tetragonal Ag2ZnBr4 [I-4, No. 82] by SevenNet-0 (machine-learned potential) → formation enthalpy -0.7 eV per atom
monoclinic PbHg3Se2Te2 [Cm, No. 8] by DFT-HSE06 → formation enthalpy -0.3 eV per atom
tetragonal CuAu2AsS4 [I-42m, No. 121] by MACE-MPA-0 (machine-learned potential) → formation enthalpy 0.0 eV per atom
triclinic ZnCd3P8 [P1, No. 1] by SevenNet-0 (machine-learned potential) → formation enthalpy -0.2 eV per atom
triclinic CsTlCu2Br3Cl [P1, No. 1] by DFT-PBEsol → formation enthalpy -0.9 eV per atom
trigonal Zr4TiMoN6 [P3m1, No. 156] by DFT-PBEsol → formation enthalpy -1.6 eV per atom
rhombohedral Sn4Se3Te [R-3m, No. 166] by DFT (LDA) (remark: doubtful: it includes the strain energy of another functional's geometry) → formation enthalpy -0.4 eV per atom
MgZn5CdSe7 [Cm] by MACE-MPA-0 (machine-learned potential) → formation enthalpy -0.8 eV per atom